First-principles data

Q: What does HSE06 give for HfFeB4 (110) in Cmmm (11.1 Å thick film)?
A: The DOS near EF (about ±0.2 eV) is 0.272 states/eV per atom.

Task: estimate the PBEsol result for La3Co (100) in Pnma (6.9 Å thick film).
Answer: DOS near EF (about ±0.2 eV) 1.127 states/eV per atom

Task: estimate the HSE06 result for Pt2Ag3 in I4/mmm.
Answer: DOS near EF (about ±0.2 eV) 0.304 states/eV per atom

Q: What does PBEsol give for NbWB (100) in Cmcm (9.7 Å thick film)?
A: The DOS near EF (about ±0.2 eV) is 0.659 states/eV per atom.

Task: estimate the r2SCAN result for the (11-20) surface of La2SbSe in R-3m (6.6 Å film).
Answer: DOS near EF (about ±0.2 eV) 0.425 states/eV per atom

Q: What does optB88-vdW give for Ti2MoNi (110) in P4/mmm (6.6 Å thick film)?
A: The DOS near EF (about ±0.2 eV) is 1.172 states/eV per atom.

Task: estimate the PBEsol result for the (110) surface of Sc3HfCu2 in P4mm (9.0 Å film).
Answer: DOS near EF (about ±0.2 eV) 1.306 states/eV per atom and largest single-site spin moment (m_max) 0.000 μB

Q: What does PBEsol+D3(BJ) give for BaAg2AlSe4 (100) in I222 (10.4 Å thick film) (remark: doubtful: a label or description may not fit the structure that was computed)?
A: The DOS near EF (about ±0.2 eV) is 0.442 states/eV per atom.

Q: What does r2SCAN give for the (10-10) surface of HfRhAs in P-62m (11.4 Å film)?
A: The DOS near EF (about ±0.2 eV) is 0.630 states/eV per atom.

Q: What does r2SCAN give for the (100) surface of Sc2Mn2Ga2C in C2/m (13.0 Å film) (remark: doubtful: the cells may be in different spin or electronic states, so their differences needn't come from the stated change)?
A: The DOS near EF (about ±0.2 eV) is 0.541 states/eV per atom and the spin polarization near the Fermi level is 6.22 %.

Q: What does r2SCAN+D3(BJ)-ATM give for NbRh2Zn (100) in I4/mmm (4.0 Å thick film)?
A: The DOS near EF (about ±0.2 eV) is 0.965 states/eV per atom.

Q: What does PBEsol give for Rh2AsSb (001) in P2_1/c (8.7 Å thick film)?
A: The DOS near EF (about ±0.2 eV) is 0.621 states/eV per atom.

Q: What does HSE06 give for Hf2PdSi2 (010) in C2/m (7.8 Å thick film)?
A: The DOS near EF (about ±0.2 eV) is 0.449 states/eV per atom.

Task: estimate the BEEF-vdW result for LaIrIn2 (010) in Cmcm (5.1 Å thick film).
Answer: DOS near EF (about ±0.2 eV) 0.957 states/eV per atom

Task: estimate the HISS result for LaPd4Sn2 (101) in I4/mcm (14.6 Å thick film).
Answer: DOS near EF (about ±0.2 eV) 0.406 states/eV per atom

Q: What does r2SCAN give for Ti3TaGa2C2 (11-20) in P3m1 (7.6 Å thick film)?
A: The DOS near EF (about ±0.2 eV) is 0.569 states/eV per atom.

Task: estimate the r2SCAN result for Ni2GeSi in P2_1/m.
Answer: DOS near EF (about ±0.2 eV) 0.261 states/eV per atom

Q: What does v2-sregTM give for CaMgBi in I4/mmm?
A: The DOS near EF (about ±0.2 eV) is 0.237 states/eV per atom.

Task: estimate the PBEsol result for a slab cut parallel to the (101) plane of ZrRh5Al4 (film thickness ~9 Å, plane indexed on the ordered lattice).
Answer: DOS near EF (about ±0.2 eV) 0.426 states/eV per atom

Task: estimate the HSE06 result for Sc5TiIn6 (001) in Immm (6.6 Å thick film).
Answer: DOS near EF (about ±0.2 eV) 0.607 states/eV per atom, spin polarization near the Fermi level -13.26 % and largest single-site spin moment (m_max) 1.638 μB

Q: What does HSE06 give for Y3RhNi (010) in P2_1/m (11.8 Å thick film)?
A: The DOS near EF (about ±0.2 eV) is 0.549 states/eV per atom.

Task: estimate the TASK result for the (110) surface of FePt4 in I4/m (13.0 Å film).
Answer: DOS near EF (about ±0.2 eV) 0.827 states/eV per atom, spin polarization near the Fermi level -36.72 % and largest single-site spin moment (m_max) 3.631 μB

Q: What does r2SCAN give for Co5Pd2 (100) in C2/m (8.4 Å thick film)?
A: The DOS near EF (about ±0.2 eV) is 0.847 states/eV per atom, the spin polarization near the Fermi level is -65.55 % and the largest single-site spin moment (m_max) is 2.155 μB.

Task: estimate the SCAN+rVV10 result for Ru6Pt in R-3m.
Answer: DOS near EF (about ±0.2 eV) 1.047 states/eV per atom